Calculated properties

With HSE06 (partly with r2SCAN force constants) + T-matrix and Boltzmann transport, we obtain for Pb_Ga in β-Ga₂O₃ (octahedral Ga site, charge +1, no free-carrier scattering, 1e20 defects/cm³, averaged over directions) (remark: the same calculation in r2SCAN missed its lab check on dopants that give free carriers; the defect's scattering is probably a little low) a phonon heat conductivity at a temperature of 200 K of 19.0 W/(m K), a phonon heat conductivity at a temperature of 400 K of 9.65 W/(m K) and a phonon heat conductivity at a temperature of 600 K of 6.65 W/(m K).

With PBEsol (partly with r2SCAN force constants) + T-matrix and Boltzmann transport, we obtain for Tiᵢ in zinc-blende BP (space group F4̄3m, no. 216) (charge +1, 3 unpaired electrons, no free-carrier scattering, 1e20 defects/cm³) (remark: the same calculation in r2SCAN missed its lab check on dopants that give free carriers; leaves out scattering by the defect's spin or reorientation) a phonon heat conductivity at a temperature of 200 K of 310 W/(m K), a phonon heat conductivity at a temperature of 400 K of 146 W/(m K) and a phonon heat conductivity at a temperature of 600 K of 105 W/(m K).